Simulation summary

We ran optB86b-vdW on r2SCAN geometries on Y solute in cubic platinum dialuminide (PtAl2) [Fm-3m] (rich limits from the elemental reference phases or the onset of spontaneous vacancy formation, neglecting secondary compound phases) (remark: the same calculation in r2SCAN missed its lab check; may not be converged with the cell's size; this route is in doubt) and found that its equilibrium activation energy of diffusion by Al vacancies, from its most stable site (Pt-rich) is 1.38 eV and its equilibrium activation energy of diffusion by Al vacancies, from its most stable site (Al-rich) is 2.71 eV. When Sb solute in cubic rhodium aluminide (RhAl) [Pm-3m] (rich limits from the elemental reference phases or the onset of spontaneous vacancy formation, neglecting secondary compound phases) is calculated with optB86b-vdW on r2SCAN geometries (remark: the same calculation in r2SCAN missed its lab check; this route is in doubt), the equilibrium activation energy of diffusion by Al vacancies, from its most stable site (Rh-rich) is 1.44 eV and the equilibrium activation energy of diffusion by Al vacancies, from its most stable site (Al-rich) is 3.17 eV. We ran optB86b-vdW on r2SCAN geometries on dissolved Na in AuAl2 [Fm-3m] (rich limits set by the pure elements or spontaneous vacancies, ignoring other compounds) (remark: the same calculation in r2SCAN missed its lab check) and found that its equilibrium activation energy of diffusion by Al vacancies, from its most stable site (Au-rich) is 1.78 eV and its equilibrium activation energy of diffusion by Al vacancies, from its most stable site (Al-rich) is 2.44 eV.